- LiAlO2 [P41212], (001) surface, 4.7 Å film: HSE06@PBE IP 7.36 eV
- (110) 3C-carborundum surface [F$\bar{4}$3m, No. 216], 10.8 Å thick hydrogen-passivated film: HSE06@PBE IP 5.70 eV
- SrS (strontium monosulfide), (110) thin film, thickness ≈ 8 Å: PBEsol IP 4.21 eV
- (100) beta-GaAlO$_{3}$ surface, 5.8 Å thick film: PBE+D3 IP 6.88 eV